Simulation summary

Q: What does PBEsol give for P at the Ge position (PGe) (site 2 of 6) in Sn$_{2}$Ge$_{3}$Si$_{3}$ (P1, triclinic) (1/12 substitution)?
A: The mean density of states in a window of roughly ±0.4 eV centred on E$_{F}$ is 0.129 states/eV per atom.

Q: What does r2SCAN give for Cu$_{4}$Ag$_{2}$GaSn (Amm2, orthorhombic)?
A: The D$_{calc}$ is 9.245 g/cm³, the average nearest-neighbour interatomic distance is 2.599 Å, the unit-cell edge length a is 4.284 Å, the lattice constant b is 6.219 Å and the unit-cell edge length c is 8.877 Å.